{"formula": "ordered Ge0.3Si0.7", "sg": "Cm", "xc": "RPBE", "hole effective mass mh* harmonically averaged over directions [m₀]": 0.176}
{"formula": "Ga4NP3", "sg": "P-4m2", "xc": "GGA-PBE", "hole effective mass mh* harmonically averaged over directions [m₀]": 0.171}
{"formula": "ScGe2SbS5", "sg": "P3m1", "xc": "rev-vdW-DF2", "hole effective mass mh* harmonically averaged over directions [m₀]": 1.258}
{"formula": "α-quartz germania", "xc": "r²SCAN", "remark": "doubtful", "hole effective mass mh* harmonically averaged over directions [m₀]": 5.001}